First-principles data

We ran r²SCAN+rVV10 on Nb3Te2 [I4/mmm] and found that its electronic density of states near the Fermi level (within about 0.2 eV) is 0.459 states/eV per atom.
When Tl2BaPtO4 [I-4m2] is calculated with r2SCAN meta-GGA (remark: doubtful: a missing or small moment may come from starting with too little spin, or none), the electronic density of states near the Fermi level (within about 0.2 eV) is 1.165 states/eV per atom.
We ran DFT-LDA on TiV2Cu [P4mm] and found that its electronic density of states near the Fermi level (within about 0.2 eV) is 1.160 states/eV per atom and its mean carrier speed at the Fermi energy is 2.468 10⁵ m/s.
When PbGe2C [P3m1] (at the lattice parameters of SnGe2C) is calculated with r²SCAN+rVV10, the electronic density of states near the Fermi level (within about 0.2 eV) is 0.278 states/eV per atom.
We ran r²SCAN+rVV10 on BaNiO3 (barium nickelate) [Pm-3m] and found that its electronic density of states near the Fermi level (within about 0.2 eV) is 0.942 states/eV per atom, its spin polarization near EF is -71.37 % and its highest spin moment of any atom is 0.968 μB.
We ran DFT (PBEsol) on Cs2CrBr6 [Fm-3m] (+2% uniaxial strain along [110]) and found that its electronic density of states near the Fermi level (within about 0.2 eV) is 1.172 states/eV per atom, its spin polarization near EF is 67.76 %, its highest spin moment of any atom is 2.196 μB, its E_strained − E_unstrained is 0.421 meV per atom and its σ (uniaxial, tension positive) is 0.213 GPa.
When ordered Si0.5Ge0.5 [I-4m2] is calculated with WC, the electronic density of states near the Fermi level (within about 0.2 eV) is 0.363 states/eV per atom and the mean carrier speed at the Fermi energy is 12.99 10⁵ m/s.
We ran HISS on Ni4AgSn2Sb [I4/mmm] (remark: doubtful: the k-mesh, or the interpolation on it, may be too coarse) and found that its electronic density of states near the Fermi level (within about 0.2 eV) is 0.384 states/eV per atom.
We ran r2SCAN meta-GGA on PtGe [P63/mmc] (on the lattice of NiGe) and found that its electronic density of states near the Fermi level (within about 0.2 eV) is 0.253 states/eV per atom.
When Heusler YPd2Sb is calculated with r2SCAN meta-GGA, the electronic density of states near the Fermi level (within about 0.2 eV) is 0.260 states/eV per atom, the mean carrier speed at the Fermi energy is 5.921 10⁵ m/s, the elastic stiffness c11 is 107.6 GPa, the elastic stiffness c12 is 119.7 GPa and the elastic stiffness c44 is 37.26 GPa.
We ran OFR2 on delafossite PdCoO2 [R-3m] and found that its electronic density of states near the Fermi level (within about 0.2 eV) is 0.146 states/eV per atom.
We ran DFT (PBEsol) on Nb2W7 [P-3m1] (remark: doubtful) and found that its electronic density of states near the Fermi level (within about 0.2 eV) is 0.398 states/eV per atom.
We ran r2SCAN meta-GGA on Al4NAs3 [Amm2] (pressure: 6 GPa) and found that its electronic density of states near the Fermi level (within about 0.2 eV) is 0.080 states/eV per atom.
We ran r2SCAN meta-GGA on WCu5 [Amm2] (-3% biaxial strain in the (100) plane) and found that its electronic density of states near the Fermi level (within about 0.2 eV) is 0.502 states/eV per atom, its E_strained − E_unstrained is 28.32 meV per atom and its mean in-plane stress (negative in compression) is -12.70 GPa.
When Y2InGa [P4/mmm] is calculated with PBEsol+SOC (remark: doubtful), the electronic density of states near the Fermi level (within about 0.2 eV) is 0.553 states/eV per atom.
When Fe5Sn [P-3m1] is calculated with r2SCAN meta-GGA, the electronic density of states near the Fermi level (within about 0.2 eV) is 0.521 states/eV per atom, the spin polarization near EF is -34.78 % and the highest spin moment of any atom is 2.852 μB.